First-principles data

compound & case & theory & remark & result \\
\hline
SiHOCH(CH2N(CH3)2)(CH3) surface species on nickel (111) & - & optB88-vdW//rev-vdW-DF2 & the same calculation in rev-vdW-DF2 missed its lab check & formation energy (against CH4(g), NH3(g), H2O(g), SiH4(g) and H2(g)) 1.60 eV \\
O(ads) on Co(0001) & - & optB88-vdW//rev-vdW-DF2 & the same calculation in rev-vdW-DF2 missed its lab check & formation energy (against H2O(g) and H2(g)) -0.41 eV \\
Ir(CH2CHCH2)2 adsorbed on Ir(111) with a precoverage of 3.7 CH3C nm⁻² & 1.61 nm² cell & RPBE//rev-vdW-DF2 & the same calculation in rev-vdW-DF2 missed its lab check on clean surfaces & formation energy (against Ir(s), CH4(g) and H2(g)) 7.74 eV \\
interstitial N2 molecule in 1:4:1 amorphous In-Ga-Zn oxide (ratio In:Ga:Zn) & at a site beside a void where it rests at charge 0 as an N2 molecule, with N bonded to no metal, and N bonded to no metal, Fermi level at the conduction band minimum, against N2 gas & r²SCAN & a learned potential made the glass; not checked against measurements; without dispersion; one site in one model & formation energy (charge 0) 0.42 eV \\
cyclo[C(CH2CH3)CH2CH2CH2CH2]* on Si-terminated NiSi2(111) & - & optB88-vdW//rev-vdW-DF2 & the same calculation in rev-vdW-DF2 missed its lab check & formation energy (against CH4(g) and H2(g)) 4.06 eV \\
cyclo-CCHCHCHCH adsorbed on W(110) & - & RPBE//rev-vdW-DF2 & the same calculation in rev-vdW-DF2 missed its lab check & formation energy (against CH4(g) and H2(g)) 5.69 eV \\
Si monovacancy near the interface between Si3N4 and Si(001) & 3.8 Å into the Si from interface 2, at a site bonded to 4 Si, Fermi level at the VBM of Si, against Si & HISS & one site in one model; includes a wider rearrangement of the stack; not converged with the cell's size; not checked against measurements & formation energy (charge +1) 3.42 eV \\
N dopant at the O site of amorphous In-Ga-O with cation ratio In:Ga = 1:2 & at an O site originally bonded to Ga at 1.78 Å, In at 2.05 Å, In at 2.12 Å, Fermi level at the conduction band minimum, against ½N2 and ½O2 & HISS & a learned potential made the glass; not checked against measurements, and a related check on crystals missed; one site in one model; includes a lasting rearrangement of the glass & formation energy (charge +1) 7.70 eV \\